How well do first-principles methods describe Nb2C (P-3m1)?

Lattice constant c: calculated: PBE 4.986 Å; r2SCAN 4.982 Å; PBEsol 4.947 Å | lab: 4.974 Å (Mo2C type, pseudohexagonal); 4.964 Å (Mo2C type)
Density: calculated: rev-vdW-DF2 7.81 g/cm³; r2SCAN+rVV10 7.8 g/cm³; r2SCAN 7.754 g/cm³; PBEsol 7.93 g/cm³; r2SCAN+D4 7.79 g/cm³; PBE 7.739 g/cm³ | lab: 7.85 g/cm³ (Mo2C type, x-ray); 7.86 g/cm³ (Mo2C type, pycnometer)
Lattice constant a: calculated: r2SCAN 3.133 Å; PBE 3.134 Å; PBEsol 3.108 Å | lab: 3.122 Å (Mo2C type)